r²SCAN+rVV10//rev-vdW-DF2 run on cleavage of CHNH* into HCN* + H* on a D0₂₃ ZrAl3(110) slab terminated by Al (remark: not checked against measurements) finished: ΔE of reaction with adsorbates at infinite separation = 0.21 eV
rev-vdW-DF2 run on the reaction CH2CHCC* + O* → CHCHCC* + OH* on Rh(100) (remark: not checked against measurements) finished: ΔE of reaction with adsorbates at infinite separation = -0.10 eV